Calculated properties

Q: What does v2-sregTM give for NbWB2 (space group Amm2)?
A: The density of states N(E) averaged over approximately E_F ± 0.2 eV is 0.369 states/eV per atom.